According to HSE06, the nitrogen-vacancy–fluorine complex near the interface of Si₃N₄-capped polar Al₀.₂₅Ga₀.₇₅N (interface 1: metal-face Al₀.₂₅Ga₀.₇₅N(0001)/Si₃N₄, 3.9 Å into Al₀.₂₅Ga₀.₇₅N) (remark: one site in one model; this method missed its lab check) has a one third of the trace of the 69Ga hyperfine tensor A, atom with the most spin, charge state +1 of 2118.3 MHz.

At the HSE06 level, a near-interface O vacancy complexed with 2 H atoms for SiO₂ on the polar faces of Al₀.₂₅Ga₀.₇₅N (a-SiO₂, 1.0 Å from interface 1 on metal-polar Al₀.₂₅Ga₀.₇₅N(0001)) (remark: one site in one model; this method missed its lab check) shows a one third of the trace of the 69Ga hyperfine tensor A, atom with the most spin, charge state +1 of 1557.8 MHz.

At the HSE06 level, a near-interface As vacancy at Al₂O₃ on As-terminated GaAs(001) (9.4 Å into the GaAs from interface 1, the upper As-terminated (001) face of GaAs against Al2O3, at a site bonded to 4 Ga) (remark: one site in one model; this method missed its lab check) shows a one third of the trace of the 69Ga hyperfine tensor A, atom with the most spin, charge state +2 of 218.7 MHz.

According to HSE06, an N vacancy with added 2 H near the interface of Al2O3 on GaN(0001) (0.9 Å into the GaN from interface 2, the N face, (000-1), of GaN against Al2O3) (remark: one site in one model; this method missed its lab check) has a one third of the trace of the 69Ga hyperfine tensor A, atom with the most spin, charge state 0 of 1843.5 MHz.

At the HSE06 level, a vacant As site close to the coherent, pseudomorphic Al₀.₂₅Ga₀.₇₅As/GaAs(001) interface (7.8 Å from interface 2 on the Al₀.₂₅Ga₀.₇₅As side, at a site with 1 Al and 3 Ga nearest neighbours) (remark: one site in one model; this method missed its lab check) shows a one third of the trace of the 69Ga hyperfine tensor A, atom with the most spin, charge state -2 of 1447.0 MHz.

According to HSE06, an oxygen vacancy close to the interface between amorphous SiO₂ and (-201) β-Ga₂O₃ (6.1 Å into β-Ga₂O₃ from interface 1, site bonded to 4 Ga) (remark: one site in one model; this method missed its lab check) has a one third of the trace of the 69Ga hyperfine tensor A, atom with the most spin, charge state +1 of 1141.3 MHz.

According to HSE06, a complex of one nitrogen vacancy and 2 hydrogen atoms near the interface of Al₂O₃ on Al₀.₂₅Ga₀.₇₅N(0001) (in the Al₀.₂₅Ga₀.₇₅N, 1.5 Å away from interface 1 with Al₂O₃, gallium face (0001)) (remark: one site in one model; its depth differs with its charge; this method missed its lab check) has a one third of the trace of the 69Ga hyperfine tensor A, atom with the most spin, charge state +2 of 1045.7 MHz.